Crystal & Case & Functional & Remark & Segregation energy from a substitutional site in bulk Ag (negative if bound) [eV] \\
\hline
Te solute atom at the [001] symmetric tilt Σ5 (310) grain boundary in face-centred cubic Ag & substituting for Ag 2.4 Å from the boundary plane, one solute atom per 1.07 nm² & r2SCAN meta-GGA & this method missed its lab check & -0.27 \\